Within r2SCAN, Ga2ZnAgLa in No. 119 is found to have a density of 7.383 g/cm³, a mean distance to the nearest neighbour of 2.702 Å, a lattice constant a of 4.370 Å, a lattice constant c of 10.64 Å and a mean distance from the Ag site to its 4 nearest neighbours of 2.604 Å.

Within PBEsol, Tl2MgCaCl6 in No. 148 (remark: doubtful) is found to have a mean electron mass of 0.62 m_e.

Within PBEsol, Eu4SeTe3 in No. 166 is found to have an energy of formation of -1.80 eV/atom.

CuPdLa2 in No. 123 was studied in PBEsol, where its theoretical band gap equals 0.00 eV.

ZnMg2O3 in No. 71 was studied in r2SCAN, where its theoretical smallest direct gap equals 4.375 eV.

Within HSE06, Sn2Co2ZrLa in No. 164 is found to have a theoretical band gap of 0.00 eV.

Within PBEsol, In2CuAgSe4 in No. 121 (remark: doubtful) is found to have a lattice thermal conductivity along the c axis at 300 K of 2.351 W/(m K).

Zn2PdTa in No. 123 was studied in PBEsol, where its density of states within about 0.2 eV of the Fermi level equals 0.387 states/eV per atom, its mean Fermi velocity equals 5.576 10⁵ m/s, its shear modulus (Hill average) equals 52.53 GPa, its Young's modulus (Hill average) equals 142.8 GPa, its elastic constant C11 equals 249.5 GPa and its elastic constant C12 equals 115.2 GPa.

BiTlSe2 in No. 160 was studied in PBEsol, where its volume equals 29.1 Å³/atom.

Within PBEsol, AlCd2 in No. 65 is found to have a lowest optical phonon at the zone centre (negative if imaginary) of 53.64 cm⁻¹.

Within MACE-MPA-0 (machine-learned potential), Ta2CrFe in Fm-3m (remark: without LO-TO splitting) is found to have a top optical phonon of 296 cm-1.

In2GaAlSb4 in I-4 was studied in r2SCAN, where its volume equals 32.0 Å³/atom.

Within PET-MAD-S 1.6 (machine-learned potential), InPtSi in No. 216 is found to have a longitudinal speed of sound in a polycrystal of 3.874 km/s, a transverse speed of sound in a polycrystal of 1.451 km/s and an elastic Debye temperature of 183.6 K.

Mg2BeHgTe4 in P-42m was studied in PBEsol, where its hole mass (harmonic mean over directions) equals 0.252 m_e, its shear modulus (Hill average) equals 16.15 GPa, its Young's modulus (Hill average) equals 42.99 GPa, its highest zone-centre vibration of the computed cell equals 417.8 cm⁻¹, its energy of mixing from Be3HgTe4 and Mg3HgTe4 in the P-43m structure equals 11.48 meV/atom and its Poisson's ratio (Hill average) equals 0.331.

Within HSE06, AlGa2N2P in No. 44 (+0.5% equibiaxial strain in (100)) is found to have a longest distance from Ga to its first shell of neighbours of 2.021 Å and a strain normal to the (100) plane of -0.258 %.

HfRhPtSi in I-4m2 was studied in optB86b-vdW, where its density of states within about 0.2 eV of the Fermi level equals 0.622 states/eV per atom and its mean Fermi velocity equals 3.466 10⁵ m/s.

Within HISS, MoTa3 in No. 71 is found to have a density of states within about 0.2 eV of the Fermi level of 0.709 states/eV per atom and a mean Fermi velocity of 5.886 10⁵ m/s.

HfBaAs2O8 in No. 12 was studied in PBEsol, where its bulk modulus equals 51 GPa.

Within PBEsol, ZnCd2MgS2O2 in No. 6 is found to have a longitudinal speed of sound in a polycrystal of 4.813 km/s, a transverse speed of sound in a polycrystal of 2.035 km/s and an elastic Debye temperature of 262.8 K.

Within r2SCAN, Li4OBrI in No. 107 is found to have a hole mass (harmonic mean over directions) of 2.278 m_e.

Within r2SCAN, Ta2CaO6 in No. 12 is found to have a static permittivity of 12.8. In experiments on Ta2CaO6 (phase not stated), the static permittivity is 21.2 (ceramic, microwave frequency).

Within PET-MAD-S 1.6 (machine-learned potential), Y4PSbBi2 in No. 10 is found to have a volume of 28.8 Å³/atom.

Within PBEsol, ZnHgCa2Se4 in No. 160 (constrained to the Ca2HgZnS4 lattice) (remark: without LO-TO splitting) is found to have a top optical phonon of 312 cm-1.

Within r2SCAN, AlPdZr in No. 74 is found to have a lattice constant a of 5.331 Å, a lattice constant b of 5.303 Å, a lattice constant c of 7.237 Å, a density of 7.293 g/cm³, a mean distance to the nearest neighbour of 2.742 Å and a mean distance from Pd to its 6 nearest neighbours of 2.628 Å.